First-principles data

- bixbyite In2O3 [Ia-3], Al on In's site next to Mg on In's site, charge 0, spin 1/2, on the In site with 6 O at a mean 2.18 Å and the In site with 6 O at a mean 2.19 Å, about C1 symmetry, nucleus: In with 6 O at 2.13 to 2.35 Å, 2.35 Å from the atom with the most spin: DD-PBE0 on HSE06 geometries (remark: a lower, rearranged state exists; the isotropic part lacks core polarization) ¹¹⁵In isotropic hyperfine constant -36.7 MHz, ¹¹⁵In dipolar hyperfine coupling T (A∥ = A_iso + 2T) -1.96 MHz